Computed values

Nb8Re (I4/mmm) was studied in optB88-vdW, where its calculated band gap equals 0.00 eV.
Cu4O6SnZr (Cm) was studied in evGW0@r2SCAN, where its calculated band gap equals 0.69 eV.